Simulation summary

[ωB97M-V/SMD//B3LYP-D4 with no outer waters] aqueous [Sr(C2H5O7P2)(H2O)7]⁻, dodecahedral, singlet, ligand bound by 1 phosphoryl O, protonated at alcohol O and phosphoryl O; ligand, in any protonation state: 1-hydroxyethane-1,1-diphosphonate: Wiberg bond order from strontium to the ligand's phosphoryl O = 0.07, lowest Sr–O(H2O) WBI = 0.03, maximum Sr–OH₂ Wiberg bond index = 0.05